First-principles data

Task: estimate the ωB97M-V/SMD//B3LYP-D4 with no outer waters result for [In(CH₂N₅)₂(OH)(H₂O)₃] in water (distorted octahedral, singlet, ligand bound by 2 ring N; ligand, in any protonation state: 5-aminotetrazolate).
Answer: lowest Wiberg bond order from In to the ligand's ring N 0.40, highest Wiberg bond order from In to the ligand's ring N 0.43, Wiberg bond order of the In–hydroxide bond 0.55, smallest In–O(water) Wiberg bond index (WBI) 0.24 and highest Wiberg bond index (WBI) between In and a coordinated water molecule 0.27